DFT results

| compound | case | theory | remark | result |
|---|---|---|---|---|
| Sc-for-Ti substitution at the (100) 180° domain wall of tetragonal BaTiO₃ | with a and b clamped to SrTiO3, charge -1, defect at (0.5, 0.5, 0.5) of the non-polar parent's cell, one defect per 65 Å² of wall, wall moving held flat | r2SCAN+rVV10 | not checked against measurements | barrier for the same area of wall without the defect 0.321 eV |
| substitutional N on an O site near the amorphous Al₂O₃/amorphous InGaZnO₄ interface | 6.5 Å into the amorphous InGaZnO4 from interface 1 | HSE06 hybrid DFT | one site in one model; the glass itself may hold the carrier; includes a wider rearrangement of the stack; a lower state of another sort isn't counted; an unsure charge correction; its depth differs with its charge; this method missed its lab check | transition level above valence band of amorphous InGaZnO4 (+5/+3) 1.80 eV |